Simulation summary

At the r²SCAN level, U2Fe2Sn [P4/mbm] shows a maximum magnetic moment on an individual atom of 2.12 μB and a saturation magnetisation μ_0M_s of 0.14 T.